First-principles data

formula  system  method  remark  energy relative to the polar Pca21 film [meV per formula unit]
Sr:ZrO2 in the antipolar Pbca phase, 6.25 cation% Sr, with compensating V_O on 3.12% of O sites  0% biaxial strain relative to the polar phase's (111) plane, lowest-energy orientation for this phase, one Zr30Sr2O62 SQS cell  PBEsol  not checked against measurements  -18.7
polar orthorhombic (Pca21) Hf0.5Zr0.5O2 with Zn on 3.12% of the cation sites and compensating vacancies on 1.56% of the O sites  clamped to the polar phase's (111) plane at -2% biaxial strain, in its own lowest orientation, one quasi-random Zr16Hf15ZnO63 cell  LDA  not checked against measurements  0.0
HfO2 (polar orthorhombic Pca2₁) doped with Y on 6.25% of the cation sublattice and charge-balanced by vacancies on 1.56% of O sites  0% biaxial strain relative to the polar phase's (001) plane, lowest-energy orientation for this phase, one Hf30Y2O63 SQS cell  r2SCAN+rVV10  not checked against measurements  0.0
ZrO2 in the tetragonal P42/nmc phase  coherent with the (011) plane of the polar phase at -3% biaxial strain, in its own most stable orientation  r2SCAN+rVV10  this method missed its lab check  -18.8